First-principles data

Formula  Symmetry  System  Functional  Remark  Result  experiment
O  Cmme  -  rVV10  doubtful  average nearest-neighbor distance ⟨dNN⟩ 1.226 Å; b-axis length 7.669 Å; length of lattice vector c 4.037 Å  -
Hf2NbB4  Immm  -  DFT (LDA)  -  near-Fermi-level density of states (DOS, window half-width ≈ 0.2 eV) 0.355 states/eV per atom  -
Fe7Co3PdNi3  P4mm  -  DFT-PBEsol  -  bulk modulus K 114 GPa  -
GeSb2Se4  -  2D sheet  DFT-HSE06  doubtful  electron affinity χ 4.61 eV  -
Ag2AsOF5  Imm2  -  LAK  -  me* 0.53 m₀  -
La2NiAs  Pnma  -  DFT (LDA)  doubtful: it includes the strain energy of another functional's geometry  formation energy from the elements -0.90 eV/atom  -
CsCl-type iron monoaluminide  -  +1.6% biaxial strain in (111), no Poisson relaxation  DFT-r2SCAN  doubtful: the cell's symmetry or starting geometry may have kept it from a lower structure  magnetic moment 1.11 μ_B/atom  -
xenon  P63/mmc  under 4 GPa pressure  r2SCAN+D3(BJ)  -  enthalpy relative to the fcc phase -0.15 meV/atom  -
Cu2SiSe3  Cm  Cm-type order, 50% pairs of dissimilar atoms  DFT-r2SCAN  -  mass per unit volume 5.181 g/cm³; average nearest-neighbor distance ⟨dNN⟩ 2.312 Å; unit-cell parameter a 6.796 Å; b-axis length 11.73 Å; length of lattice vector c 6.698 Å; β (conventional cell) 109.7 °  Cu2SiSe3 (β, monoclinic, Cc): density 5.15 g/cm³
cobalt digermanide  Cmce  (100) biaxial strain, ε = +3%  DFT-r2SCAN  -  cell volume per atom 14.6 A^3/atom  -
KH2PO3S  Cm  -  DFT (LDA)  -  me* 0.44 m₀  -
C6N6Se3  P21/m  -  rVV10  -  me* 1.48 m₀  -
C7H8S  P21  -  HSE06+D3  -  calculated lowest direct band-gap energy E_dir 4.841 eV  -
Bi2TeO6  Aea2  -0.75% biaxial strain in the (001) plane  DFT-r2SCAN  -  harmonic average of the effective mass of holes over crystal directions 2.738 m₀; strain energy per atom 1.346 meV/atom; average of the two in-plane principal stresses (tension taken as positive) -1.770 GPa  -
TaNiGe  P-62m  -  SevenNet-0 (machine-learned potential)  -  lowest optical-branch frequency at the BZ center (negative for an imaginary mode) 54.03 cm-1  -
MnCoGa  I4mm  -  rMS-RPBEl  -  formation energy from the elements -0.27 eV/atom  -